crystal  system  theory  remark  fundamental frequency in the Morse oscillator model [cm⁻¹]
hydroxylated m-HfO2(001) surface at a bridging OH coverage of 7.6 nm⁻²  band of the O-H stretch of hydrogen-bonded OH bonded to two Hf (the lower in wavenumber of 2 such; one mode per cell) at the reacting site after the step O-H* + (O)2HfCl2* → (O)3HfCl* + HCl (earlier: HfCl4 binds at O-H and loses Cl as HCl, then the grafted group loses Cl as HCl to another O-H; one surface proton had also moved), 1.1 nm² surface cell  r²SCAN+rVV10  such values missed their lab check in r2SCAN+rVV10; the product may have lower forms; rough for a hydrogen-bonded group  2539
α-cristobalite SiO2(101) with 4.9 single silanols per nm²  band of the O-H stretch of weakly hydrogen-bonded OH bonded to Si (the higher in wavenumber of 2 such; 3 modes per cell) at the reacting site before the step O-H* + SiMe3Cl → O-SiMe2Cl* + CH4, 1.6 nm² cell  r²SCAN+rVV10  such values missed their lab check in r2SCAN+rVV10; rough for a hydrogen-bonded group  3582
NH2/NH-terminated β-Si3N4(0001) (6.0 NH2 nm⁻², 6.0 NH nm⁻²)  band of the N-H stretch of hydrogen-bonded NH2 bonded to Si (one mode per cell) at the reacting site after the step N-HfCl2(NH2)* + NH3 → N-HfCl(NH2)2* + HCl (earlier: HfCl4 binds at N-H and loses Cl as HCl, then NH3 replaces the grafted group's Cl with NH2, releasing HCl), 1.5 nm² surface cell  r²SCAN+rVV10  such values missed their lab check in r2SCAN+rVV10; the product may have lower forms; rough for a hydrogen-bonded group  3082